DFT results

Task: estimate the r2SCAN+rVV10 result for the reaction SiHCl3(g) → SiHCl2* + Cl* (dissociative adsorption) at the two atoms of one dimer (bare Si and bare Si) on otherwise hydrogen-covered silicon (001)-(2×1) surface (surface cell area 2.36 nm²).
Answer: formed Si-Si bond length in the final state (FS) 2.34 Å and Cl-Si internuclear distance across the new bond in the optimized product structure 2.08 Å